First-principles data

At the PBEsol level, Cu2RhPt in P3m1 shows a density of 13.40 g/cm³, a mean distance to the nearest neighbour of 2.594 Å, a lattice constant a of 2.661 Å, a lattice constant c of 17.19 Å and a mean distance from the Cu site to its 12 nearest neighbours of 2.619 Å.

According to MACE-MPA-0 (machine-learned potential), cubic Na₃SbSe₄ in No. 217 (biaxially strained by +1% in the (001) plane) has an energy relative to the unstrained cell of 0.624 meV/atom and a mean in-plane stress, positive in tension of 0.362 GPa.